Calculated properties

When a (121) slab of orthorhombic perovskite cadmium hafnate is calculated with r2SCAN meta-GGA, the γ_surf is 1.39 J/m^2. We ran DFT (PBEsol) on a (211) slab of Ti4As3 (space group No. 220) and found that its γ_surf is 1.67 J/m^2. We ran r2SCAN+rVV10 on a (011) slab of Sc2Al3 (space group No. 43) and found that its γ_surf is 1.64 J/m^2. When a (21-30) slab of GaN (gallium mononitride) is calculated with r2SCAN+rVV10, the γ_surf is 2.19 J/m^2. We ran r2SCAN+rVV10 on a (10-11) slab of BiCo2O6 (space group No. 162) and found that its γ_surf is 1.15 J/m^2. We ran r2SCAN+rVV10 on a (-111) slab of ordered Sn0.9375Si0.0625H4 (space group No. 1) and found that its γ_surf is 0.08 J/m^2. When a (221) slab of Sc3BO6 (space group No. 36) is calculated with r2SCAN meta-GGA, the γ_surf is 1.24 J/m^2. We ran r2SCAN meta-GGA on a (10-12) slab of LaScPt2Ge2 (space group No. 164) and found that its γ_surf is 1.18 J/m^2. We ran r2SCAN meta-GGA on a (131) slab of Sc6TeSe5 (space group No. 12) and found that its γ_surf is 0.50 J/m^2. We ran r2SCAN meta-GGA on a (130) slab of Hf6Zr3N (space group No. 36) and found that its γ_surf is 1.89 J/m^2. When a (110) slab of Zr6PtSn (space group No. 200) is calculated with r2SCAN meta-GGA, the γ_surf is 1.83 J/m^2. When a (100) slab of ordered CdSe0.5S0.5 (space group No. 33) is calculated with r2SCAN meta-GGA, the γ_surf is 0.37 J/m^2. When a (110) slab of Na8Tl7Ni8CoF48 (space group No. 149) is calculated with r2SCAN meta-GGA, the γ_surf is 0.76 J/m^2. When a (111) slab of CaCu2V2O8 (space group No. 14) is calculated with r2SCAN meta-GGA, the γ_surf is 0.64 J/m^2. When a (01-12) slab of Ag7In6 (space group No. 166) is calculated with r2SCAN meta-GGA, the γ_surf is 0.62 J/m^2. We ran r2SCAN+rVV10 on a (041) slab of As4Te4 (space group No. 14) and found that its γ_surf is 0.22 J/m^2.